First-principles data

According to r2SCAN, a CoRuP2(001) slab (space group P21/m) (17.3 Å film) has an electronic density of states near the Fermi level (within about 0.2 eV) of 0.411 states/eV per atom. According to PBEsol, the (010) surface of HfZrCu3 (space group Cmcm) (12.6 Å film) has an electronic density of states near the Fermi level (within about 0.2 eV) of 0.572 states/eV per atom. According to r2SCAN, Ru7Co (space group P-6m2) has an electronic density of states near the Fermi level (within about 0.2 eV) of 0.834 states/eV per atom, a degree of spin polarisation around E_F of -5.22 %, a Hill shear modulus of 182.7 GPa, a Hill-averaged Young's modulus of 458.7 GPa, an elastic stiffness coefficient c11 of 569.1 GPa and an elastic stiffness coefficient c12 of 196.2 GPa. At the r2SCAN level, the (110) surface of Zr4TiC5 (space group I4/mmm) (9.2 Å film) shows an electronic density of states near the Fermi level (within about 0.2 eV) of 0.132 states/eV per atom.